First-principles data

Ga₃Al₂N₃SbAs (#8) / PET-OMat-S (machine-learned potential) (remark: doubtful: the cell and its end members may not have kept one structure) / mixing enthalpy with respect to Cm Ga₃Al₂N₃As₂ and Cm Ga₃Al₂N₃Sb₂ 54.25 meV atom⁻¹
ordered Bi₂Sn₀.₅Si₀.₅O₅ (#8) / TASK / directionally averaged hole effective mass (harmonic mean) 1.597 m0
Sc₆AlN₇ (#12), neutral N vacancy (site 4 of 4), 42 atoms per supercell, pure elements as reference / HSE06 (remark: doubtful: it includes the strain energy of another functional's geometry) / ΔE_f 3.20 eV
AuCoS2 (P2/c), (010) surface, 6.6 Å film / r²SCAN+rVV10 (remark: doubtful) / work function 5.01 eV
Rh₂Pd (#164) / HSE06 / density of states within about 0.4 eV of the Fermi energy 1.095 states/eV per atom
Ti₃Co₂Pd₂As₄ (#6), Au-for-Pd substitution (10-fold site), sublattice concentration 1/6 / MS1 (remark: doubtful: it includes the strain energy of another functional's geometry) / substitutional energy 0.87 eV
L12 NbRu₃, Al-for-Nb substitution, sublattice concentration 1/8 / HSE06 / substitutional energy 0.67 eV
LaAg₂Al₂(100) slab (#129), film 6.6 angstroms in thickness / r²SCAN / computed band gap E_g 0.00 eV
TlInTiF6 (Cm), (010) surface, 9.1 Å film / HSE06 / computed band gap E_g 4.11 eV
MnFeCo2Ni4 (P4/mmm) / r²SCAN / density of states within about 0.4 eV of the Fermi energy 0.638 states/eV per atom / spin polarisation near the Fermi level -54.29 % / highest spin moment of any atom 3.561 μ_B
ordered In₀.₅Ga₀.₅P (#160), neutral In-on-Ga antisite (site 2 of 4), 48 atoms per supercell, pure elements as reference / r²SCAN+rVV10 (remark: doubtful: it includes the strain energy of another functional's geometry) / ΔE_f 0.13 eV
B2 TiRu / WC / density of states within about 0.4 eV of the Fermi energy 0.295 states/eV per atom
lithium cyanide (LiCN) (#62), (110) surface plane, film 10.1 angstroms in thickness / TASK / E_vac − E_CBM 0.92 eV
stannite Cu₂HgSiTe₄, Ir-for-Cu substitution, sublattice concentration 1/8 / HSE06 / computed gap between the highest occupied and lowest unoccupied levels 0.000 eV
PtTe (R-3m), Sn substituting for Pt, 1 in 14 / rVV10 / density of states within about 0.4 eV of the Fermi energy 0.520 states/eV per atom
barium metatitanate (BaTiO₃) (#20), Lu-for-Ba substitution (site 1 of 2), sublattice concentration 1/6 / PBEsol (remark: doubtful) / substitutional energy 0.85 eV